Calculations on a dilute Cu impurity in L12 TiPt₃ in #221 with r2SCAN meta-GGA (remark: it replaces Ti; with a chemical potential of -3.2 eV for the replaced atom) yield a heat of solution from its element of -1.30 eV.